Computed values

Task: estimate the r²SCAN result for Cu3Ag (P4/nmm).
Answer: enthalpy of formation 0.06 eV atom⁻¹

Task: estimate the r²SCAN result for cubic BaPtGe (P213).
Answer: enthalpy of formation -1.02 eV atom⁻¹

Task: estimate the r²SCAN result for orthorhombic DyNiGe (Pnma).
Answer: enthalpy of formation -0.85 eV atom⁻¹

Task: estimate the HSE result for rhombohedral Dy6MoO12 (R-3).
Answer: enthalpy of formation -3.38 eV atom⁻¹

Task: estimate the r²SCAN result for Sr3AlAs3 (Cmce).
Answer: enthalpy of formation -1.27 eV atom⁻¹

Q: What does r²SCAN give for triclinic BaIrO5 (P-1)?
A: The enthalpy of formation is -1.29 eV atom⁻¹.

Task: estimate the r²SCAN result for dolomite-type BaTi(BO3)2.
Answer: enthalpy of formation -3.05 eV atom⁻¹

Task: estimate the r2SCANh result for rhombohedral ScSbTe3 (R3m).
Answer: enthalpy of formation -0.79 eV atom⁻¹

Q: What does HSE give for SrHgSiS4 (Ama2)?
A: The enthalpy of formation is -1.11 eV atom⁻¹.

Q: What does HSE give for orthorhombic CaAl2Se4 (Cccm)?
A: The enthalpy of formation is -1.37 eV atom⁻¹.

Task: estimate the r²SCAN result for tetragonal AgCu2PSe4 (I-42m).
Answer: enthalpy of formation -0.19 eV atom⁻¹

Task: estimate the r2SCAN+rVV10 result for orthorhombic RbTlSe3 (Cmc21).
Answer: enthalpy of formation -0.61 eV atom⁻¹